Computed values

r2SCAN+D3(BJ) predicts that digallium pentatelluride (Ga$_{2}$Te$_{5}$) (space group C2/m, No. 12) (remark: doubtful) has a Hill-averaged Poisson ratio of 0.241.

TM predicts that the In$_{2}$AsSb(110) surface (space group Pmc2$_{1}$, No. 26) (3.9 Å film) (remark: doubtful: it includes the strain energy of another functional's geometry) has a surface energy γ of 0.4 J m-2.

r²SCAN predicts that the Co$_{3}$FeSc$_{4}$(100) surface (space group I4/mmm, No. 139) (6.5 Å film) has a work function Φ of 4.1 eV.

optPBE-vdW predicts that the U$_{2}$PN$_{2}$(10$\bar{1}$1) surface (space group P$\bar{3}$m1, No. 164) (8.7 Å film) has a net magnetization of 0.6 Bohr magnetons per atom.

PBEsol predicts that a neutral Cu vacancy in Ti4Cu3O12 (space group Im-3) (38-atom cell) has a DOS near E$_{F}$ (about ±0.4 eV) of 0.449 states/eV per atom.

SevenNet-l3i5 (machine-learned potential) predicts that BiGaCsH (space group P3m1, No. 156) has an elastic tensor component C$_{44}$ of 6.02 GPa, a Hill-averaged Poisson ratio of 0.209, a polycrystalline P-wave velocity of 1.895 km/s, an aggregate shear-wave velocity V$_{S}$ of 1.149 km/s and a Debye characteristic temperature from elastic data of 118.2 K.

rev-vdW-DF2 gives the Pd$_{2}$ZrHf$_{3}$(110) surface (space group P4mm, No. 99) (9.3 Å film) a work function Φ of 4.1 eV.

rVV10 predicts that an atomically thin sheet of InSb$_{3}$S$_{6}$ (space group Cmc2$_{1}$, No. 36) (1 layer) has an electron affinity (EA) of 4.6 eV.

r2SCAN+D3(BJ) gives GaAl$_{3}$Ge$_{4}$Se$_{4}$ (space group Pm, No. 6) a ρ$_{calc}$ of 4.343 g/cc, a mean distance to the closest neighbouring atom of 2.431 Å, a unit-cell parameter a of 6.678 Å, a b of 3.861 Å, a unit cell dimension c of 11.44 Å and a conventional unit cell angle β of 101.2 °.

HSE06 gives the Ga$_{2}$AlLi$_{3}$O$_{6}$(010) surface (space group Cm, No. 8) (9.2 Å film) an electron affinity (EA) of 3.5 eV.

r2SCAN+SOC gives a neutral vanadium-site vacancy in Rh$_{7}$V (space group Fm$\bar{3}$m, No. 225) (32-atom cell, Rh-rich) a defect formation energy of 0.7 eV.

r²SCAN predicts that a substitutional lead impurity at the gallium site (site 1 of 2) in GaIn$_{3}$As$_{4}$ (space group Cm, No. 8) (1 in 6) has a unit-cell parameter a of 7.401 Å, a b of 4.273 Å, a unit cell dimension c of 27.95 Å, an average distance from the dopant site to its 4 nearest neighbors of 2.824 Å and a volumetric strain based on volume per atom of 1.659 %.

r2SCAN+rVV10 gives the (101) surface of MgTi (space group P4/nmm) (10.9 Å film) a work function Φ of 3.7 eV.

r2SCAN+D4+SOC gives Th3P4-type Pa$_{3}$As$_{4}$ a DOS near E$_{F}$ (about ±0.4 eV) of 1.789 states/eV per atom.

r²SCAN gives PtLaMg$_{2}$ (space group Cmcm, No. 63) a computed electronic band gap of 0.0 eV.

r²SCAN gives the GaInZrSc(110) surface (space group P4mm, No. 99) (8.7 Å film) a computed electronic band gap of 0.0 eV.

MACE-MPA-0 (machine-learned potential) gives neutral interstitial oxygen in InBaLiCl$_{6}$ (space group P312, No. 149) (27-atom cell, from the pure elements) a defect formation energy of 0.5 eV.

r2SCAN+rVV10+SOC gives an atomically thin sheet of Sn$_{2}$Te$_{3}$ (space group R$\bar{3}$m, No. 166) (3 layers) (remark: doubtful) a DOS near E$_{F}$ (about ±0.2 eV) of 0.484 states/eV per atom.

BLYP gives the Pt$_{3}$Fe$_{2}$(010) surface (space group Fdd2, No. 43) (6.5 Å film) a DOS near E$_{F}$ (about ±0.2 eV) of 0.772 states/eV per atom, a spin polarisation of the electronic states near the Fermi level of -43.48 % and a largest single-site spin moment (m$_{max}$) of 3.232 μB.

vdW-DF2 predicts that the Ga$_{2}$Cu$_{2}$ZrY(11$\bar{2}$0) surface (space group P$\bar{6}$m2, No. 187) (4.2 Å film) (remark: doubtful: it includes the strain energy of another functional's geometry) has a surface energy γ of 1.2 J m-2.

vdW-DF gives W3Se2S3Te (space group Cm) (remark: doubtful: it includes the strain energy of another functional's geometry) an E$_{mix}$ (ref. W$_{3}$Se$_{5}$Te and W$_{3}$S$_{5}$Te, both Cm) of -2.779 meV atom⁻¹.

LDA gives Ag substituting for Hg (site 2 of 4) in Hg8STe7 (space group Fmm2) (1 in 16) (remark: doubtful: it includes the strain energy of another functional's geometry) a ΔE$_{sub}$ of 0.5 eV.

r²SCAN gives Pt$_{4}$RuLa$_{7}$ (space group Cm, No. 8) a unit-cell parameter a of 13.88 Å, a b of 4.140 Å and a unit cell dimension c of 12.63 Å.

r2SCAN+D3(BJ) gives an atomically thin sheet of Ta$_{2}$Hf$_{3}$S$_{2}$Se$_{8}$ (space group Cm, No. 8) (2 layers) a mean distance to the closest neighbouring atom of 2.580 Å, a thickness d from the bottommost to the topmost atom of 9.487 Å and an average interlayer distance d of 6.207 Å.